Computed values

Ti5TaIn4 (P4/mmm), (101) surface, 11.7 Å film by HSE06 -> calculated bandgap 0.00 eV
In6AsSb5 (P4mm), Cd substituting for In (next to 2 In and 8 Sb), 1 in 12 by HSE06 -> mean density of states in a window of roughly ±0.4 eV centred on E_F 0.316 states/eV per atom
Y₈PtSe₃S₄ (R-3m), neutral Se on the S site (Se_S) (site 1 of 2), 64-site supercell, all Δμ = 0 relative to the elemental phases by r²SCAN -> defect formation energy 0.31 eV
MgCdSe₂ (Cm) by sX-LDA -> calculated bandgap 2.09 eV
Y₆P₅Bi (C2/m) by r²SCAN -> theoretical density 5.119 g/cc, nearest-neighbor distance averaged over all atoms 2.817 Å, unit-cell edge length a 7.100 Å, lattice parameter b 12.28 Å, cell length c 7.083 Å, angle β between the conventional lattice vectors a and c 109.5 degrees
ScSH (P-6m2), (11-20) facet, 5.2 Å slab by TASK -> ionization potential 4.84 eV
YSeO₃F (P2₁/m) by HSE06 -> unit-cell edge length a 4.393 Å, lattice parameter b 7.010 Å, cell length c 6.565 Å, theoretical density 3.875 g/cc, nearest-neighbor distance averaged over all atoms 1.852 Å, angle β between the conventional lattice vectors a and c 95.29 degrees
CsAsH₂ (Cm) by GGA-PBEsol -> mean atomic volume 25.2 Å³/atom
MgPb4S5 (C2/m), Sb substituting for Pb (site 1 of 2), 1 in 12 by r²SCAN -> unit-cell edge length a 7.071 Å, lattice parameter b 4.017 Å, cell length c 17.56 Å, average bond length at the dopant site (6 nearest neighbors) 2.866 Å, relative change in mean atomic volume -0.306 %
Bi₃AsSe₂ (C2/c), (010) facet, 20.7 Å slab by r²SCAN -> calculated bandgap 0.00 eV
orthorhombic Cu₂MnGeS₄, neutral S-site vacancy (V_S) (site 3 of 3), 32 atoms/cell by r²SCAN -> mean radial displacement of the defect's first coordination shell (positive outward) 0.146 Å, largest displacement of a host atom 0.577 Å
Sc₂ZnGa, thin (110)-oriented layer, around 9 angstroms thick, outermost gallium swapped out for aluminum by GAM -> workfunction 3.64 eV
LuPdPb (P-62m) by GGA-PBEsol -> mean atomic volume 21.2 Å³/atom
PtCu4Ag (C2/m) by EAM (force field) (remark: doubtful: it relaxed to a cell whose proportions differ from the given one's by over 8%) -> mean atomic volume 13.1 Å³/atom
SrPd₃Si (P4/nmm), neutral Sr-site vacancy (V_Sr), 40-site supercell, all Δμ = 0 relative to the elemental phases by OFR2 (remark: doubtful: it includes the strain energy of another functional's geometry) -> defect formation energy 4.25 eV
PtCu₂Al (F-43m), (110) facet, 4.2 Å slab by SOGGA (remark: doubtful) -> mean density of states in a window of roughly ±0.2 eV centred on E_F 0.403 states/eV per atom